| formula | symmetry | system | functional | formation enthalpy [eV atom⁻¹] |
|---|---|---|---|---|
| BiCu4O3 | #12 | ISPIN = 1 | r2SCAN+rVV10 | -0.63 |
| ZrVGe2 | Pbam | - | r2SCAN | -0.63 |
| LiSc2S3 | P-3m1 | - | r2SCAN | -2.06 |
| SrW5Ge3 | #11 | - | r2SCAN | -0.10 |
| CrMn2Pd | #51 | - | r2SCAN | -0.23 |
| Co2FeNb3Te6 | P31m | - | r2SCAN+rVV10 | -0.40 |
| Ni | - | ISPIN = 1 | r2SCAN | 0.13 |
| AgTaSb2Te6 | #1 | - | r2SCAN+rVV10 | -0.14 |